DFT results

We ran r2SCAN+rVV10 on initially bare amorphous HfO2, after adsorbing 0.8 HF per nm² (1.20 nm² cell) (remark: one patch of a glass that a learned potential made) and found that its VBM of the upper half of the slab vs. vacuum is -7.00 eV and its LUMO level of the upper half of the slab relative to vacuum is -2.62 eV.

We ran r2SCAN+rVV10 on β-Si3N4(0001) terminated by 6.0 OH and 6.0 NH per nm², after substitution of 2.0 OH per nm² by F (periodic surface cell, 1.50 nm² in area) (remark: the starting surface has a lower form) and found that its VBM of the upper half of the slab vs. vacuum is -6.58 eV and its LUMO level of the upper half of the slab relative to vacuum is -1.25 eV.